Simulation summary

Within r²SCAN+U, MnCu5O4 (space group P4/mmm) is found to have a calculated electronic band gap of 0.00 eV.
Within r²SCAN+U, Ti4Mn7O18 (space group P3) is found to have a calculated electronic band gap of 1.14 eV.
FeLiSe2 (space group P4_2/mcm) was studied in r²SCAN+rVV10, where its calculated electronic band gap equals 0.72 eV.
Within r2SCAN meta-GGA, PtSr5C2S2 (space group Cm) is found to have a calculated electronic band gap of 0.00 eV.
Within r2SCAN meta-GGA, Lu3O4 (space group P-1) is found to have a calculated electronic band gap of 0.27 eV.
WSc2N4 (space group Cm) was studied in r2SCAN meta-GGA, where its calculated electronic band gap equals 2.07 eV.
Ga2PtSiS6 (space group C2/c) was studied in r²SCAN+rVV10, where its calculated electronic band gap equals 2.20 eV.
Within HSE06 hybrid DFT, NiSc2O5 (space group C2/m) is found to have a calculated electronic band gap of 2.84 eV.
GaNiSbS4 (space group Pm) was studied in r²SCAN+rVV10, where its calculated electronic band gap equals 1.09 eV.
Within r2SCAN meta-GGA, Yb (ytterbium) (space group Fm-3m) is found to have a calculated electronic band gap of 0.00 eV. Experimentally, it has a band gap of 0 eV (a metal, no gap).
Within r2SCAN meta-GGA, TiTaN3 (space group Cmcm) is found to have a calculated electronic band gap of 0.93 eV.
wakefieldite (yttrium vanadate) was studied in r²SCAN+rVV10, where its calculated electronic band gap equals 3.33 eV. Experiment gives it an optical gap of 4.0 eV (absorption edge, approximate).